r2SCAN on r2SCAN+rVV10 geometries run on isolated slab with 6 metal-atom layers built from bulk ferroelectric Pca21 HfO2 in the (100) orientation, polar axis c, 1×2 cell, bare, doped with 2 Gd for Hf and 1 O vacancy per 51 Å² cell, dopants in the middle layers (remark: not checked against measurements; the doped film is only metastable) finished: solution energy relative to bixbyite Gd2O3 and monoclinic HfO2 = 0.771 eV per Gd, vacuum-level step change abs(ΔE_vac(doped) − ΔE_vac(undoped)) = 0.44 eV
r2SCAN on r2SCAN+rVV10 geometries run on freestanding (-111)-oriented monoclinic ZrO2 (P21/c) thin film with a thickness of 6 cation layers, bare slab, 2 Gd_Zr + 1 V_O per 44 Å² cell, Gd in the 2nd cation layer (remark: not checked against measurements) finished: solution energy relative to bixbyite Gd2O3 and monoclinic ZrO2 = 0.385 eV per Gd, change in vacuum-level discontinuity on dopant incorporation (surface near the dopants minus remote surface) = -0.07 eV